DFT results

compound	system	method	remark	energy relative to the preferred form with site symmetry m [eV]	average first-shell distance around tellurium [Å]	smallest interatomic separation between Te and its nearest neighbors (NN) [Å]	longest Te nearest-neighbor bond length [Å]	off-centre displacement of tellurium [Å]	total magnetization per dopant atom [Bohr magnetons]
AlN (space group P6_3mc) doped with 6.7×10²⁰ cm⁻³ of Te replacing 1.39% of the N atoms	periodic array of neutral dopants, at the undoped r2SCAN lattice, a competing form, site symmetry 3m	DFT-r2SCAN	not checked against measurements	0.44	2.436	2.426	2.467	0.07	0.92